Computed values

RPBE-D3//r2SCAN+rVV10 gives NF3 adsorbed on bare hexagonal La2O3(0001) (coverage 0.83 per nm², reacted: split into NO (with O from the surface, on La and O) and 3 × F (on La), 3 F-N bonds opened) (remark: not checked against measurements; other products may be lower) a reactive adsorption energy relative to the gas-phase molecule (negative = exothermic) of -6.02 eV.
DFT-HSE06 gives a Si atom (bonded to 1 O at 1.69 Å and 3 Si at 2.34 to 2.54 Å; 1.3 Å from the defect's centre; 0.5 Å into the Si from the Si/SiO2 interface at the channel's lower face) at an O vacancy (charge 0; 0.2 Å into the Si from the Si/SiO2 interface at the channel's lower face) in a stack of HfO2/SiO2 on Si(001) (remark: one small model of the interface) a ground-state IAO charge of Si of 0.52 e.